DFT results

Ga3Ge3S2Sb3Se (No. 157), -1% uniaxial deformation along [11-20] / rVV10 / strain energy Es: 0.531 meV per atom / longitudinal stress in uniaxial tension (+) or compression (−): -0.629 GPa
ordered In0.25Ga0.75As (No. 25), under biaxial strain of +1% in the (010) plane / PET-OMAD-S (machine-learned potential) / lowest optical-branch frequency at the BZ center (negative for an imaginary mode): 51.20 cm^-1
AlC2W2 (No. 71) / DFT (PBEsol) / atomic volume: 11.4 Å3/atom
O4Pb2Ta (No. 139), at a pressure of 2 GPa / r2SCAN meta-GGA (remark: doubtful: two programs disagree under PBEsol) / lattice parameter c: 13.30 Å
Al2NbTi (No. 123) / r2SCAN meta-GGA / in-plane ρ0 × λ (⊥ c): 11.22 10⁻¹⁶ Ω m² / c-axis resistivity–mean free path product: 9.503 10⁻¹⁶ Ω m²
AuCu4Hf (No. 216), at a pressure of 8 GPa / HSE06 hybrid DFT / theoretical band-gap energy: 0.00 eV
Cd3S3SnTe (No. 160) / WC (remark: doubtful: it includes the strain energy of another functional's geometry) / ΔEf: -0.44 eV atom⁻¹
AlFe2La (No. 166) / mBEEF / ΔEf: -0.15 eV atom⁻¹
InBPSb (R3m), -0.5% uniaxial strain along [0001] / PBEsol on HSE06 bands+SOC / directionally averaged electron mobility at 300 K: 323.3 cm²/Vs / electron mobility μe in the loading direction at T = 300 K: 344.7 cm²/Vs / average electron mobility perpendicular to the stress at 300 K: 312.6 cm²/Vs / directionally averaged hole mobility at 300 K: 1108 cm²/Vs / average μh normal to the stress axis at 300 K: 1471 cm²/Vs
LaYO3 (P21/m) / r2SCAN meta-GGA / shortest Y nearest-neighbor distance: 2.147 Å
GeO6TiZn2 (No. 146) / HISS / B0: 238 GPa
AgIn2 (R-3m) / DFT-LDA / theoretical band-gap energy: 0.00 eV; vs expt.: AgIn2 (C16, I4/mcm): band gap 0 eV (a metal, no gap)
CdTe (No. 160) / DFT (PBEsol) / ΔEf: -0.38 eV atom⁻¹; vs expt.: CdTe (F-43m): formation enthalpy -102.6 kJ/mol (298 K)
B3Ir (No. 187) / DFT (PBEsol) / bulk resistivity at room temperature: 15.3 μΩ-cm
O8P2SrTa (No. 12), +2% biaxial (001) strain at constant perpendicular cell length / PET-OMAD-S (machine-learned potential) (remark: without LO-TO splitting) / highest optical phonon frequency at Γ: 1154 cm^-1
Al2As2GaP (No. 156) / HSE06 hybrid DFT / theoretical Eg^dir: 2.321 eV